Calculated properties

* ordered Sn<sub>0.5</sub>Ge<sub>0.5</sub>SSe, two-dimensional crystal, uniaxial Δa/a<sub>0</sub> = -2%, with a the shortest lattice vector: HSE06@PBE electron affinity 5.27 eV
* HfZrSnSe6, sheet: PBEsol electron affinity 5.34 eV
* indium telluride (InTe), two-dimensional crystal, in the InSe lattice: PBEsol electron affinity 3.74 eV
* ordered MoS<sub>0.5</sub>Se<sub>1.5</sub>, two-dimensional crystal: LDA (remark: doubtful) electron affinity 3.95 eV
* GeSb<sub>2</sub>S<sub>2</sub>Te<sub>2</sub>, two-dimensional crystal, ε<sub>biax</sub> = +0.8% in plane: rVV10 (remark: doubtful) electron affinity 5.66 eV
* WSSe, two-dimensional crystal: PBE (remark: doubtful) electron affinity 4.07 eV
* Ge<sub>2</sub>PBr, two-dimensional crystal: PBEsol electron affinity 4.26 eV
* CAsH6F, sheet: PBE (remark: doubtful) electron affinity 2.46 eV
* WMo2S6, sheet, +0.8% biaxial strain in its plane: PBEsol electron affinity 4.22 eV
* GeBi<sub>2</sub>Te<sub>4</sub>, two-dimensional crystal: HSE06 electron affinity 4.07 eV
* Bi<sub>3</sub>SbSe<sub>2</sub>Te<sub>4</sub>, two-dimensional crystal: RPBE (remark: doubtful) electron affinity 4.56 eV
* HfO2, sheet: HSE06@PBE electron affinity 2.74 eV
* CdF2, sheet, +0.8% uniaxial strain along a shortest lattice vector: RPBE electron affinity 4.62 eV
* tin sulfide (SnS), two-dimensional crystal: LAK (remark: doubtful) electron affinity 4.20 eV
* PtSSe, two-dimensional crystal: LDA (remark: doubtful) electron affinity 5.06 eV
* platinum telluride (PtTe<sub>2</sub>), two-dimensional crystal: PBEsol electron affinity 4.08 eV
* W<sub>2</sub>MoS<sub>4</sub>Se<sub>2</sub>, two-dimensional crystal, ε<sub>biax</sub> = +3% in plane: PBEsol (remark: doubtful) electron affinity 4.57 eV
* CrOCl, sheet: HSE06 electron affinity 4.22 eV
* cadmium iodide (CdI<sub>2</sub>), two-dimensional crystal: PBE electron affinity 3.92 eV
* Sn2SSe, sheet, on the lattice of Ge2SSe: r²SCAN electron affinity 3.16 eV
* ZnGa2Se4, sheet: PBEsol electron affinity 4.31 eV
* zinc sulfide (ZnS), two-dimensional crystal: PBEsol electron affinity 3.41 eV
* tin selenide (SnSe), two-dimensional crystal: PBE electron affinity 3.47 eV
* SnSb<sub>2</sub>Te<sub>4</sub>, two-dimensional crystal, ε<sub>biax</sub> = +0.75% in plane: r²SCAN electron affinity 4.33 eV